First-principles data

NiAs-type IrSn | BEEF-vdW (remark: without LO-TO splitting) | top optical phonon 161 cm⁻¹
AuBiOTe (space group Cmme), at 1.5 GPa | PET-MAD-S 1.6 (machine-learned potential) (remark: without LO-TO splitting) | top optical phonon 381 cm⁻¹
Ca-Ag-Ga-Al compound CaAgGaAl2 (space group #107) | PET-OMat-S (machine-learned potential) (remark: without LO-TO splitting) | top optical phonon 266 cm⁻¹
lanthanum palladium phosphide LaPdP (space group #194) | WC (remark: without LO-TO splitting) | top optical phonon 290 cm⁻¹
scandium hafnium nitride ScHfN (space group #156) | PET-OMAD-S (machine-learned potential) (remark: without LO-TO splitting) | top optical phonon 530 cm⁻¹
LiSb3O4Br2 (space group Amm2) | SevenNet-l3i5+D3(BJ) (machine-learned potential) (remark: without LO-TO splitting) | top optical phonon 529 cm⁻¹
ordered CdSe0.6Te0.4 (space group #160), +1.5% uniaxial deformation along [0001] | MACE-MPA-0 (machine-learned potential) (remark: without LO-TO splitting) | top optical phonon 176 cm⁻¹
InBrI2 (space group #8) | PET-OMAD-S+D3(BJ) (machine-learned potential) (remark: without LO-TO splitting) | top optical phonon 243 cm⁻¹
HfZrS3Se (space group Pm), +1% uniaxial strain along [001] | rVV10 (remark: without LO-TO splitting) | top optical phonon 303 cm⁻¹
zinc iron selenide ZnFeSe2 (space group #115) | rVV10 (remark: not the ground state; without LO-TO splitting) | top optical phonon 227 cm⁻¹
MgBePH (space group P3m1) | PET-OMAD-S (machine-learned potential) (remark: without LO-TO splitting) | top optical phonon 1507 cm⁻¹
gallium niobium fluoride GaNbF6 (space group #225) | PET-MAD-S 1.6 (machine-learned potential) (remark: without LO-TO splitting) | top optical phonon 654 cm⁻¹
GeF4 (space group #217) | PBEsol+D3 (remark: without LO-TO splitting) | top optical phonon 765 cm⁻¹
indium gallium aluminum selenide In2GaAlSe4 (space group #5) | PET-MAD-S 1.6 (machine-learned potential) (remark: without LO-TO splitting) | top optical phonon 360 cm⁻¹
Pb3SeTe2 (space group #71) | HSE06 (remark: without LO-TO splitting) | top optical phonon 115 cm⁻¹
PbFCl-type LaSeF (space group P4/nmm) | r2SCAN (remark: without LO-TO splitting) | top optical phonon 295 cm⁻¹
ScInSb2Se6 (space group R3m) | LDA (remark: without LO-TO splitting) | top optical phonon 264 cm⁻¹
Sr2H2O2ClBr (space group #156) | PBEsol (remark: without LO-TO splitting) | top optical phonon 3625 cm⁻¹
SrZrTeO6 (space group #149) | PBEsol (remark: without LO-TO splitting) | top optical phonon 664 cm⁻¹
AgCaScF6 (space group P3) | r2SCAN (remark: without LO-TO splitting) | top optical phonon 435 cm⁻¹
vanadium rhodium germanide VRhGe (space group #216) | CAM-B3LYP (remark: without LO-TO splitting) | top optical phonon 274 cm⁻¹
B3N2P (space group #44), (100) biaxial strain, ε = -1.5% | r2SCAN (remark: without LO-TO splitting) | top optical phonon 1053 cm⁻¹
AcCuSO6 (space group #149) | r2SCAN (remark: without LO-TO splitting) | top optical phonon 768 cm⁻¹
Hg4S2SeTe (space group I-4) | PBEsol (remark: without LO-TO splitting) | top optical phonon 256 cm⁻¹